Simulation summary

Q: What does PBEsol give for O5SbTa (Pmc2_1, No. 26)?
A: The long-wavelength refractive index n_∞ averaged over polarisation directions is 2.163.